Computed values

When N* on clean Cu(110) (adsorbate density 0.93 nm^-2) is calculated with rev-vdW-DF2, the shortest bond length between an N atom of the adsorbate and an Cu atom of the surface is 1.96 Å.